{"compound": "gaseous Sc(allyl)3⁻", "system": "doublet, anion of: tris(allyl)scandium", "method": "ωB97X-D3(BJ)", "Hirshfeld charge on the Sc atom [e]": 0.30, "least positive Hirshfeld charge on one allyl ligand [e]": -0.48, "most positive Hirshfeld charge on one allyl ligand [e]": -0.39, "Hirshfeld spin population on the Sc atom": 0.48, "lowest Hirshfeld spin population on one allyl ligand": 0.08, "highest Hirshfeld spin population on one allyl ligand": 0.26}